Computed values

The ligand transfer F* + Hacac → acac* + HF, which hands acac to a top Si atom (originally bonded to 3 O and 1 F) on non-crystalline SiO$_{2}$ with 4.1 F atoms per square nanometre (1.45 nm² supercell) was studied in transition-state theory on rev-vdW-DF2//r2SCAN+rVV10 (remark: r2SCAN+rVV10 missed its lab check on barriers; a higher saddle may lie on the way; one patch of a glass that a learned potential made), where its base-10 logarithm of the forward rate per unoccupied site in s⁻¹, from the gas at 1 Torr, 150 °C equals -6.8, its base-10 logarithm of the forward rate per unoccupied site in s⁻¹, from the gas at 1 Torr, 250 °C equals -5.6, its base-10 logarithm of the forward rate per unoccupied site in s⁻¹, from the gas at 1 Torr, 350 °C equals -4.8, its log10 of the kinetic constant in s⁻¹ for the adsorbed molecule passing over the barrier at 150 °C equals -0.7, its log10 of the kinetic constant in s⁻¹ for the adsorbed molecule passing over the barrier at 250 °C equals 1.6 and its log10 of the kinetic constant in s⁻¹ for the adsorbed molecule passing over the barrier at 350 °C equals 3.2.
Within transition-state theory on RPBE//r2SCAN+rVV10, the reaction H(g) + F* → HF(g) (abstraction by a radical) at a surface Si atom on otherwise hydrogen-covered 4H-SiC(0001) (H* on an Si next to the site, 0.98 nm² cell) (remark: r2SCAN+rVV10 missed its lab check on barriers; its electronic state is in doubt) is found to have a log10 of the rate in s⁻¹ per unoccupied site for gas-phase reactant at 1 Torr crossing the barrier at 1100 °C of 1.0, a log10 of the rate in s⁻¹ per unoccupied site for gas-phase reactant at 1 Torr crossing the barrier at 1350 °C of 1.7 and a log10 of the rate in s⁻¹ per unoccupied site for gas-phase reactant at 1 Torr crossing the barrier at 1600 °C of 2.3.
The reaction B(CH3)3(g) → B(CH3)2* + CH3* (dissociative adsorption) at the two atoms of one dimer (bare Si and bare Si) on otherwise hydrogen-terminated Si(001)-2×1 surface (cell area 2.36 nm²) was studied in transition-state theory on r2SCAN+rVV10 (remark: this method missed its lab check on barriers), where its log10 of the gas-surface reaction rate per available site (s⁻¹) at a reactant partial pressure of 1 Torr and 400 °C equals 2.0, its log10 of the gas-surface reaction rate per available site (s⁻¹) at a reactant partial pressure of 1 Torr and 600 °C equals 1.6, its log10 of the gas-surface reaction rate per available site (s⁻¹) at a reactant partial pressure of 1 Torr and 800 °C equals 1.3, its log10 of the gas-surface reaction rate per available site (s⁻¹) at a reactant partial pressure of 1 Torr and 1000 °C equals 1.2, its base-10 log of the elementary-step rate constant, in s⁻¹, from the adsorbed initial state at 400 °C equals 11.5 and its base-10 log of the elementary-step rate constant, in s⁻¹, from the adsorbed initial state at 600 °C equals 11.6.
Within transition-state theory on HSE06-D3(BJ)//r2SCAN+rVV10 with a CCSD(T) cluster correction, the etch step (*N)3Si(NH2) + H2O(g) → (*N)3Si(OH) + NH3(g) (H2O replacing NH2) on β-Si$_{3}$N$_{4}$(10$\bar{1}$0) with surface group densities of 4.5 nm⁻² for NH$_{2}$ and 4.5 nm⁻² for NH (cell area 1.32 nm²) (remark: r2SCAN+rVV10 missed its lab check on barriers) is found to have a log10 of the forward rate per vacant site (s⁻¹) from the gas at a reactant partial pressure of 1 Torr and 25 °C of -13.6, a log10 of the forward rate per vacant site (s⁻¹) from the gas at a reactant partial pressure of 1 Torr and 250 °C of -7.0, a log10 of the forward rate per vacant site (s⁻¹) from the gas at a reactant partial pressure of 1 Torr and 600 °C of -3.4, a log base 10 of the per-second reaction rate constant of the adsorbed species at 25 °C of -11.6, a log base 10 of the per-second reaction rate constant of the adsorbed species at 250 °C of -1.6 and a log base 10 of the per-second reaction rate constant of the adsorbed species at 600 °C of 3.7.